Calculated properties

With r²SCAN+rVV10 on rescaled r²SCAN geometries, we obtain for He trapped at a vacancy of C in TaC (Fm-3m) (He with 3 Ta and 3 C neighbors) (remark: not checked against measurements) a ZPE-uncorrected E_bind(He_i–vacancy) with attraction taken as positive of 2.04 eV and an E_b(He–vacancy) for interstitial He (positive = bound, incl. r²SCAN ZPE) of 2.10 eV. With rev-vdW-DF2, we obtain for the reaction Al(N(CH3)2)3* → Al(N(CH3)2)2* + N(CH3)2* on Al-terminated RuAl(100) precovered with 1.9 dmbd per nm² (1.61 nm² cell, dmbd: 2,3-dimethylbutadiene) (remark: this method missed its lab check on clean surfaces' barriers; the layer rearranges into a higher form than its reference, and a lower one may exist; it binds differently on the clean surface) a change in apparent activation energy relative to the clean surface, both measured from the gas phase of 2.93 eV. Calculations on an H atom (neighbours In at 1.81 Å (which has 4 O), In at 1.86 Å (4 O); nearest O at 2.15 and 2.73 Å) at interstitial H (charge -1; as H on metal; nearest metals In at 1.8 Å, In at 1.9 Å, In at 3.1 Å, In at 3.3 Å and Ga at 3.4 Å) in amorphous phase of In-Ga-Zn-O with 3:1:1 cation stoichiometry with HSE06 on r²SCAN geometries (remark: such values missed their lab check, which had only other elements; a learned potential made the glass; usually not the lowest form at this charge) yield a ²H QCC (C_Q) of 0.064 MHz and a quadrupole asymmetry parameter η of 0.32. With r²SCAN ΔSCF on r²SCAN+rVV10 geometries, we obtain for a Cl atom (in Cl3Zr; bonded to Zr) of the adsorbed product of the step O-H* + ZrCl4 → O-ZrCl3* + HCl on hydroxylated (0001) surface of hexagonal La2O3 with 10.0 OH groups per nm² (coverage 0.83 × 10¹⁴ cm⁻²) (remark: its lab check passed, but had no case like this; one of several forms of this termination; the surface is metastable, as it has a lower form; the product may have lower forms; a little less sure, as it converged slowly) a Cl 2p3/2 core-level binding energy (CLBE, from the surface's pre-adsorption vacuum level, aligned to one measured peak) of 201.91 eV. With hybrid DFT (HSE06), we obtain for a Zn atom (bonded to 3 O at 1.97 to 2.19 Å and 1 Ga at 2.39 Å; 1.9 Å from the defect's centre; 0.2 Å into the amorphous InGa3Zn2O8 from the interface) at an O vacancy (charge 0; 0.2 Å into the amorphous InGa3Zn2O8 from the interface) in a stack of a-Al2O3-coated a-InGa3Zn2O8 (remark: one small model of the interface) a ground-state IAO charge of Zn of 1.33 e. Calculations on the reaction Cu(SMe2)* + SMe2(g) → Cu(SMe2)2* at a top Cu atom (originally bonded to 3 Cl) on CuCl(110) (1.60 nm² cell) with rev-vdW-DF2//r²SCAN+rVV10 (remark: not checked against measurements; the whole slab distorted, so it may not be the real surface) yield a ΔE of ligand uptake of -0.80 eV. Calculations on a Zn atom (bonded to 4 O; 3.96 Å from the defect) at an O vacancy (charge +2; the missing O was bonded to 1 Ga and 2 Zn; nearest metals Zn at 1.7 Å, Ga at 2.6 Å, Zn at 3.1 Å, Zn at 3.2 Å and Ga at 3.3 Å) in amorphous Ga-Zn-O with Ga:Zn = 1:2 with DFT (r2SCAN) (remark: such values missed their lab check; a learned potential made the glass; the sign means little, as η is near 1) yield a ⁶⁷Zn quadrupolar coupling constant C_Q of 15.1 MHz and a quadrupole asymmetry parameter η of 0.92. With hybrid DFT (HSE06), we obtain for a substitutional rhodium impurity at the silicon site in beta-Si3N4 (P63/m) (charge -1, spin 1, about C1 symmetry, nucleus: N with 2 Si at 1.66 Å and 1 Rh at 1.99 Å, 1.99 Å from the atom with the most spin) an isotropic hyperfine parameter A_iso of ¹⁴N of 6.82 MHz, an axial part b of the ¹⁴N hyperfine interaction (A∥ = a_iso + 2b) of 2.87 MHz, an e²Qq/h (¹⁴N) of -1.65 MHz, a η of 0.30, a net spin within the atom's Voronoi cell of 0.134 electrons and a s contribution to the site's PAW-sphere spin magnetisation of 0.006 electrons. With DFT (PBEsol), we obtain for an interstitial palladium atom in zircon-type ZrSiO4 (in the most stable geometry along its diffusion pathway) (remark: a rival form or path lies close; not checked against measurements) an Ω_rel at q = 0 of 10.3 Å³. Calculations on an N vacancy near the interface of SiO2 on Si3N4 (model 2) (4.9 Å into the amorphous Si3N4 from interface 2, at a site bonded to 3 Si) with hybrid DFT (HSE06) (remark: one site in one model; a metastable level; the glass itself may hold the carrier; not converged with the cell's size; this method missed its lab check) yield a Fermi level above the amorphous Si3N4 VBM at which charge states -1 and -2 have equal formation energy of 4.14 eV, an E_CBM(a-Si3N4) − ε(-1/-2) of 0.31 eV, a Fermi level above the amorphous SiO2 VBM at which charge states -1 and -2 have equal formation energy of 6.75 eV and an E_CBM(a-SiO2) − ε(-1/-2) of 0.72 eV. Calculations on a free-standing 0.58 nm diameter [10-10] nanowire of TaSi2 (P6222) (15 atoms/cell, cell formula Ta5Si10, 300 K, I ∥ wire axis) with RPBE on rescaled r²SCAN geometries (remark: not checked against measurements; partly reconstructed from the ideal cut) yield a conductance in the ballistic limit of 1.71 G₀, a ballistic electrical conductance divided by cross-section area of 0.497 ×10¹⁵ S/m², a specific ballistic conductance (G/A) divided by its bulk value of 1.41 and a fraction of bulk conductivity at the same constant scattering time of 1.67. With DFT (r2SCAN), we obtain for F trapped at a vacancy of Ta in TiTaN2 (I41/amd) (F next to 6 N and 2 Ta and 1 Ti, one Ti atom moved from its own site to a site of Ta) (remark: the real crystal is probably full of vacancies, unlike this ideal one; rough, from a coarse k-mesh) a relaxation volume ΔV_rel of 1.7 Å³. Calculations on an O atom (bonded to 4 In; 3.80 Å from the defect) at an O vacancy holding one H (charge -1; as H on metal; the missing O was bonded to 2 In and 2 Zn; nearest metals Zn at 1.8 Å, In at 1.8 Å, Zn at 2.3 Å, In at 2.3 Å and Zn at 3.3 Å) in amorphous In-Zn-O with In:Zn = 2:1 with LAK on r²SCAN geometries (remark: such values missed their lab check; a learned potential made the glass; the structure isn't a minimum in HSE06; it may ionize in a larger cell; metals trap two of the electrons, and in HSE06 such forms are almost never as stable as charge +1) yield a ¹⁷O C_Q of -1.66 MHz. Calculations on Hf(NH2)Br4* → HfBr4* + NH2* on Hf/N-terminated HfN(100) with rev-vdW-DF2 (remark: this method puts whole depositions too far uphill) yield a surface reaction energy ΔE, each adsorbate in its own cell of 0.09 eV. Calculations on the reaction Sc(TMEDA)* + 3 F* → Sc vacancy + ScF3(TMEDA)(g) (TMEDA = tetramethylethylenediamine) at a top Sc atom (originally bonded to 6 F) on ScF3 (100) facet at its site of sixfold coordination (1.62 nm² slab cell) with HSE06-D3(BJ)//r²SCAN+rVV10 (remark: not checked against measurements; includes a rearrangement of the surface; the vacancy's form may be peculiar to r2SCAN+rVV10) yield an etch product desorption energy of 5.31 eV. With RPBE//rev-vdW-DF2, we obtain for an adlayer of atomic P on Al-terminated NiAl(100) (1.0 nm² cell) (remark: not checked against measurements) an adlayer formation energy per adsorbate at 1.0/nm², with gaseous PH3 and H2 as reference states of -1.74 eV, an adlayer formation energy per adsorbate at 4.0/nm², with gaseous PH3 and H2 as reference states of -1.44 eV, an adlayer formation energy per adsorbate at 6.0/nm², with gaseous PH3 and H2 as reference states of -1.06 eV, an adlayer formation energy per adsorbate at 10.0/nm², with gaseous PH3 and H2 as reference states of -0.59 eV, an adlayer formation energy per adsorbate at 12.1/nm², with gaseous PH3 and H2 as reference states of -0.45 eV and an adlayer formation energy per adsorbate at 13.1/nm², with gaseous PH3 and H2 as reference states of -0.35 eV. With ωB97M-V/SMD//B3LYP-D4 with 12 explicit outer waters plus a DLPNO-CCSD(T) correction found without them, we obtain for the aqueous equilibrium [Hf(C2H3O2)2(OH)2(H2O)2] ⇌ [Hf(C2H3O2)2(OH)3(H2O)]⁻ + H⁺ (ligand, in any protonation state: acetate) (remark: the same calculation in ωB97M-V/SMD missed its lab check; the method's mean absolute error on like measurements is 1.9 log units) a pKa value at 25 °C of 5.9. With rev-vdW-DF2, we obtain for an ordered monolayer of the phosphonic acid C7H9O3P (R-PO(OH)2 → RPO3H* + ½ H2, R = benzyl) on unmodified TiN (100) surface (packing density 4.48 molecules/nm², 2 per supercell) a mean number of surface anchoring bonds of 2 per molecule and an average distance from the adsorbate's O to the surface Ti atoms it is bonded to of 2.07 Å. Calculations on Li on Ni's site in Ni3Si (Pm-3m) (rich limits set by the pure elements or spontaneous vacancies, ignoring other compounds) with PBEsol on r²SCAN geometries (remark: not checked against measurements) yield a solution energy of Li under Ni-rich conditions, relative to bulk Li of 0.40 eV and a solution energy of Li under Si-rich conditions, relative to bulk Li of -0.31 eV. Calculations on the silicon nitride wet-etch step in which water, aided by H3PO4, cleaves the Si-N bond of the model cluster SiF3-NHSiF3 in aqueous solution (microsolvated by 3 extra waters, 1 mol/L etchant, associative route) with r²SCAN-D4/SMD//B3LYP-D4 (remark: this method missed its lab check; ωB97M-V's Si-N barriers are far below those from measured etch rates) yield a free energy of activation ΔG_act (25 °C, max. rise from reactants or any prior minimum) of 38.5 kJ mol⁻¹ and a base-10 logarithm of the per-bond Eyring rate in s⁻¹ at 25 °C and an etchant concentration of 1 mol L⁻¹ of 6.1. Calculations on a substitutional niobium impurity at the zirconium site paired with a substitutional scandium impurity at the zirconium site in monoclinic ZrO2 (charge -1, spin 1/2, about C1 symmetry, nucleus: Nb with 7 O at 1.96 to 2.31 Å, part of the defect and with the most spin) with r²SCAN on HSE06 geometries yield a net spin within the atom's Voronoi cell of 0.731 electrons. Calculations on an O atom (bonded to 3 In; to 4 In without the defect; 2.80 Å from the defect) at interstitial H (charge -1; as H on metal; nearest metals In at 1.7 Å, In at 2.5 Å, In at 3.1 Å, In at 3.3 Å and In at 3.4 Å) in amorphous In-Zn oxide (In:Zn = 5:1) with HSE06 on r²SCAN geometries (remark: such values missed their lab check; a learned potential made the glass; usually not the lowest form at this charge; includes a lasting rearrangement of the glass) yield a ¹⁷O C_Q of 2.01 MHz. Calculations on the cleavage of N2O* into NO* and N* on the (111) face of rhodium predosed with 2.5 Me-amd per square nanometre (1.57 nm² cell, Me-amd: N,N'-dimethylacetamidinate) with RPBE//rev-vdW-DF2 (remark: the reactant is unbound in this method, so this means little) yield a reaction barrier measured from the adsorbed reactant of 0.35 eV. Calculations on the gas-phase dissociative electron attachment e⁻ + RuH(hfac)(CO)2 → RuH(hfac)(CO)⁻ + CO (hfac: hexafluoroacetylacetonato) with B2GP-PLYP-D3(BJ)//ωB97X-D3(BJ) (remark: not checked against measurements) yield a thermochemical onset at 0 K of -0.02 eV. With r²SCAN+rVV10, we obtain for the reaction Si-CH3 + HBr → Si-Br + CH4 of one molecule with one Si-CH3 bond in hydrogenated amorphous silicon carbide (SiC:H) with 42% H (modelled as Si40C44H60) (at one 1.87 Å bond picked for a low transition state, with the attacked Si bonded to 1 H and 3 C, and the leaving C to 3 H and 1 Si at angles of 107°, 112° and 114° to the bond) (remark: the glass is a bond-switching model; a higher saddle may lie on the way) a theoretical HOMO–LUMO gap of the transition-state cell at Γ of 2.74 eV. Calculations on a single Al adatom at a close-packed step of V(110) with transition-state theory on r²SCAN+rVV10 with PBEsol's prefactor (remark: this method missed its lab check on barriers; the program warned about an electronic state) yield a hop frequency per pathway on the terrace at 25 °C of 8.8e+08 s⁻¹, a hop frequency per pathway on the terrace at 100 °C of 4.3e+09 s⁻¹, a hop frequency per pathway on the terrace at 250 °C of 2.7e+10 s⁻¹ and a hop frequency per pathway on the terrace at 400 °C of 7.4e+10 s⁻¹. With PBEsol ΔSCF on r²SCAN+rVV10 geometries, we obtain for a C atom (in C9H24N3Zr; bonded to 3 H and N; C-N 1.45 Å) of reacted Zr(NEtMe)4 (split into C9H24N3Zr (on O and Si) and C3H8N (on Si)) on dried a-SiO2 with strained, exposed Si atoms and 1.4 free OH groups per nm² (coverage 0.69 × 10¹⁴ cm⁻²) (remark: not checked against measurements; one small patch, and a learned potential made the glass; the surface is metastable, as it has a lower form; other products may be lower) a ΔBE C 1s vs. isolated Zr(NEtMe)4 molecule (C bonded to 3 H and N, 4-atom average) of -0.67 eV. Calculations on an In atom (with a share of the trapped electrons; neighbours O at 2.06, 2.21, 2.25 and 2.29 Å; nearest metal In at 2.87 Å; 1.88 Å from the defect) at an O vacancy (charge 0; the missing O was bonded to 3 In and 1 Zn; nearest metals In at 1.9 Å, In at 2.2 Å, Zn at 2.5 Å, In at 2.6 Å and Ga at 3.2 Å) in amorphous phase of In-Ga-Zn-O with 4:1:1 cation stoichiometry with r²SCAN ΔSCF (remark: not checked against measurements; a learned potential made the glass) yield an In 3d core-level shift (CLS) from the mean In binding energy in the pristine film of -0.57 eV. With ωB97M-V//ωB97X-D3(BJ), we obtain for the reactant complex of the gas-phase abstraction Ru(C2H5)Cp(CO)2 + F → Ru(C2H4)Cp(CO)2 + HF (doublet) (remark: not checked against measurements) an enthalpy relative to the separated reactants at 298 K of -158.7 kJ mol⁻¹. Calculations on a substitutional nitrogen impurity at the phosphorus site paired with a vacant phosphorus site in zinc blende GaP (charge +3, Cs symmetry, local vibrational mode: the 2nd highest of 3) with PBEsol at r²SCAN's lattice yield a harmonic vibrational frequency (64-site supercell, single k-point) of 476 cm-1. Calculations on the reaction MoO2I2(g) + SiH2Cl2(g) → MoO2(SiHCl2)I(g) + HI(g) with CCSD(T)//ωB97X-D3(BJ) (remark: not checked against measurements; a species has a lower, rearranged form) yield a H(products) − H(reactants) at 298 K of 121.9 kJ mol⁻¹. Calculations on fluorine substituting for oxygen in amorphous indium gallium oxide with In:Ga = 1:5 (on a threefold-coordinated O site with Ga neighbors at 1.84, 1.90 and 1.98 Å in the pristine host) with DFT (r2SCAN) (remark: a learned potential made the glass; not checked against measurements; one site in one model) yield a Fermi level, counted upwards from the conduction band minimum, at which the ion takes two electrons and parts into a neutral O vacancy and a distant ion (charge +1) of 0.63 eV.